Calculated properties

[r2SCAN+rVV10] Y4CuTe3 in Pm-3m: magnetization M = 0.18 μB per atom
[r2SCAN] KCo7AlAs24 in R3 (remark: the magnetic order is undecided): maximum local magnetic moment = 0.20 Bohr magnetons, Js = 0.02 T, magnitude of the spin polarization at the Fermi level = 84 %, magnetic energy difference ΔE = E_other − EFM (lowest-energy other order) = 3 meV per magnetic atom
[r2SCAN] BaIrAs2 in C2/m: magnetization M = 0.00 μB per atom
[r2SCAN] tetragonal MnBe2P2 (manganese beryllium phosphide) in P-4m2, point defect H_{i}: binding energy of a single interstitial H atom = -1.01 eV, partial atomic volume of a single added H atom = -0.1 Å³, change in total cell magnetisation on addition of one hydrogen atom = 1 Bohr magnetons
[r2SCAN] monoclinic Li4Zr9N12 (lithium zirconium nitride) in C2/m: magnetization M = 0.00 μB per atom
[r2SCAN] trigonal CuW3Mo3O18 (copper tungsten molybdenum oxide) in P3: magnetization M = 0.00 μB per atom
[HSE06] rhombohedral Sr3Ir2O9 (strontium iridium oxide) in R-3c: calculated minimum direct band gap = 2.24 eV
[HSE06] orthorhombic KLaBi2O5 (potassium lanthanum bismuth oxide) in Pnma: calculated minimum direct band gap = 3.02 eV, calculated energy gap including spin-orbit interaction = 2.96 eV
[r2SCAN] monoclinic Ag6BiCO11 in Cc (remark: the magnetic order is undecided): magnetization M = 0.03 μB per atom
[r2SCAN] LaPb7 in Fm-3m: average volume per atom = 30.8 Å3/atom
[r2SCAN] hexagonal TiWN2 (titanium tungsten nitride) in P-6m2: magnetization M = 0.00 μB per atom
[HSE06+D3] rhombohedral LaPSrTe in R3m: calculated band-gap energy = 1.28 eV
[r2SCAN] tetragonal intermetallic TiCu5In2 in P4/mmm: calculated density = 8.52 g/cc, formation energy ΔEcp relative to the most competing phases = 57 meV atom⁻¹, cohesion energy = 3.66 eV/atom, density of states at the Fermi level = 0.33 per eV per atom
[PBEsol] cubic ZrRuBeSi (zirconium ruthenium beryllium silicide) in F-43m: calculated density = 6.93 g/cc, formation energy ΔEcp relative to the most competing phases = 384 meV atom⁻¹
[r2SCAN+rVV10] monoclinic ordered ZnIn0.75Ga0.25AsTe in Cm: shear modulus μ = 28 GPa, Young's modulus E = 73 GPa
[r2SCAN] ScNiIn in Pmma: ΔHf = -0.53 eV/atom
[HSE06] rhombohedral Mg15Zn4O19 (magnesium zinc oxide) in R-3: ΔHf = -2.51 eV/atom
[r2SCAN] (010)-oriented orthorhombic P2W surface: molecular H2 adsorption energy (DFT, r2SCAN) = -0.31 eV
[PBEsol] trigonal Ta2HgC (tantalum mercury carbide) in P-3m1: calculated density = 15.65 g/cc, formation energy ΔEcp relative to the most competing phases = 52 meV atom⁻¹, density of states at the Fermi level = 0.39 per eV per atom
[the study of a defect (r2SCAN, against HSE06's band edges)] tetragonal Li2HgSnTe4 (lithium mercury tin telluride) in I-4, point defect H_{i}: mid-gap defect formation energy in the most favourable chemical-potential limit = 1.56 eV
[r2SCAN+rVV10] trigonal CdCl2CuHO in P-3m1: magnetization M = 0.00 μB per atom
[r2SCAN] Y13N15 in P4/mmm: magnetization M = 0.00 μB per atom
[an optimally tuned hybrid with spin-orbit coupling] K2Zn3O4 in C2/c: calculated band-gap energy = 4.05 eV
[PBE0] monoclinic La5Ta2O12 (lanthanum tantalum oxide) in C2/m: average volume per atom = 15.6 Å3/atom